Within r²SCAN, an O vacancy–H complex in the interface region of Al2O3 on the As-terminated (001) surface of GaAs (in amorphous Al2O3, 1.8 Å from interface 1, where the upper (001) face of GaAs, terminated by As, meets Al2O3) (remark: one site in one model; the glass itself may hold the carrier; the same calculation in HSE06 missed its lab check) is found to have a transition level above valence band of GaAs (+1/-1) of 0.09 eV.